According to TM, Ba2SrNa (Pmmm) (in the Ba2SrCa lattice) has a near-Fermi-level density of states (DOS, window half-width ≈ 0.2 eV) of 1.182 states/eV per atom and a mean carrier speed at the Fermi energy of 2.804 10⁵ m/s.
At the r2SCAN meta-GGA level, Tl2CdSnTe4 (I-42m) shows an atomic volume of 42.5 A^3/atom.